{"compound": "WSi2 (C11b) (211) twin boundary with Sn on Si sites", "system": "1 solute atom per 0.85 nm²", "method": "GGA-PBEsol", "remark": "not checked against measurements", "minimum segregation energy over all sites, relative to a substitutional site in bulk WSi2 (negative if bound) [eV]": -1.11}